Calculated properties

LiBSTe (Pmm2)
functional: LAK
average DOS within approximately ±0.2 eV of the Fermi level: 0.152 states/eV per atom
average vF: 10.33 10⁵ m/s

SnPt2Se6 (P-3m1), +3% biaxial strain in the (0001) plane
functional: optB88-vdW
average DOS within approximately ±0.2 eV of the Fermi level: 0.154 states/eV per atom